| compound | space group | case | theory | remark | result |
|---|---|---|---|---|---|
| hexagonal GaN | - | Ca_Ga center, charge 0, spin 1/2, about Cs symmetry, nucleus: Ga with 4 N at 1.94 to 1.96 Å, 3.4 Å from the atom with the most spin, mean of 2 alike | PBEsol on HSE06 geometries | the sign means little, as η is near 1 | CQ(⁶⁹Ga) -4.06 MHz |
| gas-phase ion-pair formation e⁻ + Ru(allyl)Br(CO) → Ru(allyl)Br⁻ + CO⁺ + e⁻ | - | - | CCSD(T)//ωB97X-D3(BJ) | not checked against measurements; some of this molecule's thresholds have a large triples correction | thermochemical reaction threshold ΔE(0 K) 14.22 eV |
| HfO2 | Pca21 | F on O's site next to Y on Hf's site, charge -1, spin 1/2, on the O site with 3 Hf at a mean 2.10 Å, about C1 symmetry, nucleus: Y with 7 O at 2.14 to 2.91 Å and 1 F at 2.36 Å, part of the defect, 3.88 Å from the atom with the most spin | DFT-HSE06 | this charge is never the stable one; the electron may be partly the host's own | ∫(ρ↑ − ρ↓) dV over the atom's Voronoi cell 0.002 electrons; Np↑ − Np↓ in the atom's PAW sphere 0.001 electrons; d-orbital spin population in the atom's PAW sphere 0.002 electrons |
| decomposition of SiH3Cl* to SiH3* + Cl* over silicon-terminated tetragonal WSi2(112) with preadsorbed oxygen (12.9 atoms/nm²) | - | lateral cell area: 1.24 nm² | RPBE//rev-vdW-DF2 | the surface itself rearranges; it may split as it lands; may include a further rebuilding of the surface; the reactant is unbound in this method, so this means little | reaction barrier measured from the adsorbed reactant 1.94 eV |
| hydroxylated α-cristobalite SiO2(101) (single silanols, 4.9 OH/nm²) | - | band of the antisymmetric Al-O stretch of OH bonded to Al (mixed with the bend of OH bonded to Si; one mode per cell) at the reacting site before the step Al-O-H* + Hf(NMe2)4 → Al-O-Hf(NMe2)3* + HNMe2 (earlier: AlMe3 monomer binds at O-H and loses Me as CH4, then H2O replaces the grafted group's Me with OH, releasing CH4 (twice)), A_cell = 1.6 nm² | DFT-PBEsol | not checked against measurements; rough, from few k-points | IR intensity per cell summed over both in-plane directions 110 km/mol |
| OsAl | Pm-3m | Hf_Os center, chemical potentials bounded by the elemental phases or spontaneous vacancy formation, competing compounds not considered | PBEsol on r²SCAN geometries | not checked against measurements | defect formation energy of dissolved Hf, Os-rich chemical potentials, bulk Hf reference 0.07 eV; defect formation energy of dissolved Hf, Al-rich chemical potentials, bulk Hf reference -0.64 eV |
| a-In-Ga-O (cation ratio In:Ga = 1:2) | - | O atom (bonded to 1 In and 2 Ga; 2.49 Å from the defect) at interstitial H (charge -1; as H on metal; nearest metals In at 1.8 Å, Ga at 1.9 Å, Ga at 2.6 Å, In at 2.7 Å and Ga at 3.2 Å) | LAK on r²SCAN geometries | such values missed their lab check; a learned potential made the glass; usually not the lowest form at this charge | nuclear quadrupole coupling constant C_Q of ¹⁷O 4.03 MHz |
| Si4O5N2 glass | - | reaction Si-O + HBr → Si-Br + H-O of one molecule with one Si-O bond, at one 1.62 Å bond picked for a low transition state, with the attacked Si bonded to 2 O and 2 N, and the leaving O to 2 Si at an angle of 132° to the bond, before the molecule comes | r²SCAN+rVV10 | a learned potential made the glass | net Bader charge of the silicon atom under attack 3.18 e; Bader charge of the leaving oxygen -1.63 e |
| wurtzite AlN | P63mc | B on Al's site next to Ge on Al's site, charge 0, spin 1/2, about C1 symmetry, nucleus: Al with 4 N at 1.88 to 1.89 Å, 3.18 Å from the atom with the most spin | PBEsol on HSE06 geometries | this charge is never the stable one; the isotropic part lacks core polarization | ²⁷Al isotropic hyperfine coupling constant 18.6 MHz; b(²⁷Al) = (A∥ − A_iso)/2 1.26 MHz |
| rutile GeO2 | P42/mnm | Ni_Ge center, charge -2, spin 1, about D2h symmetry, nucleus: Ge with 6 O at 1.81 to 1.96 Å, 3.39 Å from the atom with the most spin, mean of 4 alike | DD-PBE0 on HSE06 geometries | - | ⁷³Ge quadrupolar coupling constant -12.4 MHz; ∫(ρ↑ − ρ↓) dV over the atom's Voronoi cell 0.002 electrons |
| H-covered In0.5Ga0.5P(001) 2×2 surface | - | band of the umbrella of CH3 bonded to Zn (one mode per cell) at the reacting site after the step Zn(CH3)2(g) + H* → ZnCH3* + CH4(g) (at a surface P atom; with one H on each dimer), A_cell = 1.3 nm² | rev-vdW-DF2 | the product may have lower forms | harmonic vibrational frequency 1152 cm-1 |
| bare Pt(111) slab | - | C atom (bonded to H and 2 C, and to Pt of the surface; one of 5 alike) of intact adsorbed aniline, θ = 0.94 nm⁻² | RPBE ΔSCF on r²SCAN+rVV10 geometries | its lab check passed, but had no case like this | C 1s binding energy (referenced to the Fermi level, calibrated to one measured line) 284.47 eV |
| Au | Fm-3m | vacancy-assisted Be migration, substitutional on the Au site, paired with V_Au | optB86b-vdW on r²SCAN geometries | the same calculation in r2SCAN missed its lab check on differences between solutes | diffusion activation energy at the equilibrium vacancy concentration 0.63 eV; activation energy of diffusion at a fixed vacancy concentration 0.02 eV |
| NH3 on Al/Co-terminated CoAl(110) with 6.6 preadsorbed AlCl per nm² | - | lateral cell area: 0.91 nm² | optB88-vdW//rev-vdW-DF2 | the same calculation in rev-vdW-DF2 missed its lab check on clean surfaces | adsorption energy ΔE_ads (exothermic negative) -0.86 eV; adsorption energy penalty vs. the clean surface (positive = weaker binding) 0.06 eV |
| Ga2O3 in the amorphous phase | - | Ga atom (bonded to 4 O at 1.83 to 1.90 Å), melt-quench model no. 5, without defects | LAK on r²SCAN geometries | such values missed their lab check; a learned potential made the glass | C_Q(⁷¹Ga) 8.1 MHz |
| amorphous oxide with a metal composition of In:Ga:Zn = 5:1:3 | - | Zn atom (bonded to 4 O; 3.96 Å from the defect) at an O vacancy with one H 2.5 Å away (charge -1; as H on metal; the missing O was bonded to 2 In, 1 Ga and 1 Zn; the metals nearest to the vacant site are In at 1.8 Å, In at 1.9 Å, In at 2.7 Å, In at 3.3 Å and Ga at 3.6 Å) | LAK on r²SCAN geometries | such values missed their lab check; a learned potential made the glass; it may ionize in a larger cell; metals trap two of the electrons, and in HSE06 such forms are almost never as stable as charge +1 | C_Q(⁶⁷Zn) 13.4 MHz |
| bare molybdenum (110) substrate | - | band of the antisymmetric Mo-N stretch of NH2 bonded to two Mo (one mode per cell) at the reacting site before the step NH2* → NH* + H* (earlier: NH2 is adsorbed alone), A_cell = 1.1 nm² | r²SCAN+rVV10 | - | mean length of the bonds involved in the stretch 2.173 angstrom; bond-projected interatomic force constant in Cartesian coordinates 7.3 eV/Å² |
| adsorbate-free In2O3(111) in the bixbyite structure | - | F atom (in F5W; bonded to W; F-W 1.83 Å; one of 2 alike) of reacted WF6 (split into F5W (on In and O) and F (on In)), θ = 0.56 nm⁻² | HSE06 ΔSCF on r²SCAN+rVV10 geometries | not checked against measurements; other products may be lower; less sure, as electrons probably drifted into a level that the hole pulls down | F 1s BE shift (reference: F attached to W in WF6 vapor) -1.80 eV |
| RhSi | Pnma | I bound to the Si vacancy, 6 Rh and 4 Si around the iodine atom | PBEsol on rescaled r²SCAN geometries | not checked against measurements; the lowest interstitial has a host atom off its site, which may take a high barrier to reach; the small cell strains the interstitial, raising its energy | binding energy of interstitial iodine to the vacancy excluding ZPE (positive for attraction) 5.55 eV; vacancy trap binding energy for the iodine interstitial (attraction positive, r2SCAN ZPVE included) 5.55 eV |
| the gas-phase ligand exchange Sn(CH3)Cl3 + Al(CH3)3 → Sn(CH3)2Cl2 + Al(CH3)2Cl | - | - | transition-state theory with Eckart tunneling on ωB97M-V//ωB97X-D3(BJ) | not checked against measurements; overstated, as the saddle lies below the reactants | log₁₀ reaction probability per collision (100 °C, high-pressure limit) -7.0; log₁₀ reaction probability per collision (200 °C, high-pressure limit) -6.8; log₁₀ reaction probability per collision (300 °C, high-pressure limit) -6.6; log₁₀ reaction probability per collision (400 °C, high-pressure limit) -6.5 |
| H-covered Ge(001)-2×1, with its top layer of Si | - | band of the antisymmetric stretch of H bonded to two Si (one mode per cell) at the reacting site after the step H* + H* → H2(g) (with both atoms from the first of two neighbouring top atoms that aren't dimerised (SiH-H and SiH-H); each site atom also has an outer H), A_cell = 2.6 nm² | rev-vdW-DF2 | not checked against measurements; the product may have lower forms | out-of-plane IR intensity per cell 1.0 km/mol |
| aqueous conversion of [Mn(C2H3O2)(OH)(H2O)4] (distorted octahedral, sextet, ligand bound by 1 carboxyl O) to [Mn(C2H3O2)(OH)(H2O)2] (trigonal bipyramidal, sextet, ligand bound by 2 carboxyl O) | - | balanced by liquid water; ligand, in any protonation state: acetate | r²SCAN-D4/SMD//B3LYP-D4 with no outer waters | not checked against measurements | ΔG⦵ at 25 °C -3.7 kJ mol⁻¹ |
| the reaction CHCCHCHO* + O* → CHCCHCO* + OH* on Rh(100) | - | - | harmonic transition-state theory on optB88-vdW//rev-vdW-DF2 | the same calculation in rev-vdW-DF2 missed its lab check on barriers | log₁₀(k1/s⁻¹), forward step, per site with θ = 1 for each adsorbed reactant, T = 200 °C -1.0; log₁₀(k1/s⁻¹), forward step, per site with θ = 1 for each adsorbed reactant, T = 300 °C 1.4; log₁₀(k1/s⁻¹), forward step, per site with θ = 1 for each adsorbed reactant, T = 400 °C 3.2; lg(k_rev/s⁻¹) at 300 °C, site-normalised, unit coverages 0.6 |
| reaction Ru(EtCp)(dmpd)* → Ru(cyclo[C(CH2CH2)CHCHCHCH])(dmpd)* + H* on Ru(10-11) | - | dmpd: 2,4-dimethylpentadienyl | harmonic transition-state theory on optB88-vdW//rev-vdW-DF2 | the same calculation in rev-vdW-DF2 missed its lab check on barriers; an adsorbate's ring lies on the surface, and has nearly left its metal | lg(k_rev/s⁻¹) at 300 °C, site-normalised, unit coverages -23.7 |